Computed values

At the r2SCAN+rVV10 level, an isolated GaN(0001) slab of 6 cation planes built from the P6_3mc wurtzite phase (2 by 2 cell, the positive face taking up 4 Cl⁻ and the negative face the same number of H⁺ for every 35 Å²) (remark: not checked against measurements; the relaxation didn't fully converge) shows an average net cation charge from Bader analysis in cation layer 1, counted from the face with positive bound charge of 1.62 e, an average net cation charge from Bader analysis in cation layer 2, counted from the face with positive bound charge of 1.62 e, an average net cation charge from Bader analysis in cation layer 3, counted from the face with positive bound charge of 1.62 e, an average net cation charge from Bader analysis in cation layer 4, counted from the face with positive bound charge of 1.62 e, an average net cation charge from Bader analysis in cation layer 5, counted from the face with positive bound charge of 1.61 e and an average net cation charge from Bader analysis in cation layer 6, counted from the face with positive bound charge of 1.62 e.
At the r2SCAN+rVV10 level, a free-standing (101) film of 8 cation layers cut from polar orthorhombic (Pca21) Hf0.5Zr0.5O2 (polar axis c, Hf and Zr in alternate planes, with 1 × (O replaced by 2 Cl) on each face per 37 Å² cell) (remark: not checked against measurements; it may have no barrier to the lower form; only metastable) shows an average net cation charge from Bader analysis in cation layer 1, counted from the face with positive bound charge of 2.58 e, an average net cation charge from Bader analysis in cation layer 2, counted from the face with positive bound charge of 2.64 e, an average net cation charge from Bader analysis in cation layer 3, counted from the face with positive bound charge of 2.67 e, an average net cation charge from Bader analysis in cation layer 4, counted from the face with positive bound charge of 2.67 e, an average net cation charge from Bader analysis in cation layer 5, counted from the face with positive bound charge of 2.67 e and an average net cation charge from Bader analysis in cation layer 6, counted from the face with positive bound charge of 2.68 e.
According to r2SCAN+rVV10, a free-standing (001) slab of tetragonal (P42/nmc) HfO₂ with 2 cation layers (indexed with a = 3.6 Å, b = 3.6 Å, c = 5.2 Å, coverage of 2 H₂O per 25 Å² on each surface) (remark: not checked against measurements; it may have no barrier to the lower form; sensitive to the arrangement of H; only metastable) has an average cation Bader charge in cation layer 1 (counted from the surface with the higher vacuum level) of 2.69 e and an average cation Bader charge in cation layer 2 (counted from the surface with the higher vacuum level) of 2.66 e.
At the r2SCAN+rVV10 level, a vacuum-separated ZrO₂ (211) slab containing 5 cation planes and constructed from the antipolar orthorhombic structure (space group Pbca) (orientation referred to a 10.1 Å × 5.3 Å × 5.1 Å cell, in-plane strain εxx = εyy = -3%, uncovered faces) (remark: not checked against measurements) shows a mean cation Bader charge QB in cation layer 1 from the surface, averaged over the upper and lower faces of 2.64 e, a mean cation Bader charge QB in cation layer 2 from the surface, averaged over the upper and lower faces of 2.67 e and a mean cation Bader charge QB in cation layer 3 from the surface, averaged over the upper and lower faces of 2.67 e.
At the r2SCAN+rVV10 level, a free-standing rutile (P42/mnm) GeO₂(101) slab with 6 cation layers (2×1 cell of area 46 Å², 2 O on each side replaced one-for-one with NH) (remark: not checked against measurements) shows a mean cation Bader charge QB in cation layer 1 from the surface, averaged over the upper and lower faces of 2.41 e, a mean cation Bader charge QB in cation layer 2 from the surface, averaged over the upper and lower faces of 2.58 e and a mean cation Bader charge QB in cation layer 3 from the surface, averaged over the upper and lower faces of 2.59 e.